Calculated properties

r2SCAN run on IrSi (space group Pnma), cobalt diffusion via vacancies, Si-site species + V_Si pair, cell setting with b < a < c finished: Bader charge of Co (in the lowest state) = 0.53 e, magnetic moment of Co (in the lowest state) = 2.16 μB, relaxation volume (in the lowest state) = -3.3 Å³, shortest Co-Ir distance (in the lowest state) = 2.47 Å, shortest Co-Si distance (in the lowest state) = 2.59 Å
r2SCAN on r2SCAN+rVV10 geometries run on clean Ge(100)-p(2×2) surface with asymmetric dimers, Co atom (bonded to 5 C and Co, and to Ge of the surface) of intact adsorbed dicobalt hexacarbonyl tert-butylacetylene, coverage = 0.78/nm2 (remark: partly dissociated, with a bond stretched by over 18%) finished: Bader charge of Co (ground state) = 0.48 e, Bader charge of Co (with the core hole, counting its charge) = 0.34 e, adsorbate's gain of Bader electrons with the core hole (which overstates the charge transfer) = 0.43
r2SCAN run on added Co atom in a-AlN, charge state q = +1, arithmetic mean over cells (remark: a learned potential made the glass) finished: Bader charge of Co (at the start of migration) = 0.35 e, net spin moment (at the start of migration) = 2 μB, distance from Co to its nearest atom (at the start of migration) = 1.86 Å, strain energy of the glass (at the start of migration) = 1.48 eV
r2SCAN run on added Co atom in a-GeSe, charge state q = 0, arithmetic mean over cells (remark: a learned potential made the glass; an electronic state is unsure; charge or spin leaves the guest in some cells) finished: Bader charge of Co (at the transition state of migration) = 0.60 e, net spin moment (at the transition state of migration) = 2 μB, distance from Co to its nearest atom (at the transition state of migration) = 2.35 Å, strain energy of the glass (at the transition state of migration) = 1.27 eV
r2SCAN on r2SCAN+rVV10 geometries run on adsorbate-free Co(0001), surface Co atom (bonded to 2 H and 9 Co; 0.1 Å above the adsorbate-free surface's top heavy atom) beside reacted H2Se (split into Se (on Co) and 2 × H (on Co)), coverage = 1.19/nm2 (remark: other products may be lower) finished: Bader charge of Co (ground state) = 0.17 e, Bader charge of Co (with the core hole, counting its charge) = 0.02 e, local spin moment of Co (ground state) = 1.81 μB, local spin moment of Co (with the core hole) = 0.39 μB
r2SCAN run on added Co atom in a-Zr2Al2O7, q = -1, average of the lowest-energy sites of the cells (remark: a learned potential made the glass) finished: Bader charge of Co = 0.11 e, net spin moment = 1 μB
r2SCAN on r2SCAN+rVV10 geometries run on α-Al2O3 (0001) (hydroxylated, bridging OH: 15.3 nm⁻²), Co atom (in a molecule with no bond to the surface; bonded to 7 C) of intact adsorbed CoCp(CO)2, coverage = 0.73/nm2 finished: Bader charge of Co (ground state) = 0.57 e, Bader charge of Co (with the core hole, counting its charge) = 0.48 e, adsorbate's gain of Bader electrons with the core hole (which overstates the charge transfer) = 0.08
r2SCAN run on extra cobalt atom in sp² amorphous BN, q = -1, average of the lowest-energy sites of the cells (remark: the glass is a bond-switching model; the guest binds to a flaw of the glass in some cells) finished: Bader charge of Co = 0.63 e, net spin moment = 2 μB
r2SCAN run on added Co atom in a-SnO2, q = +2, average of the lowest-energy sites of the cells (remark: a learned potential made the glass) finished: Bader charge of Co = 1.39 e, net spin moment = 3 μB
r2SCAN on r2SCAN+rVV10 geometries run on bare MgO(100) surface, Co atom (bonded to 7 C) of intact adsorbed CoCp(CO)2, coverage = 0.71/nm2 finished: Bader charge of Co (ground state) = 0.56 e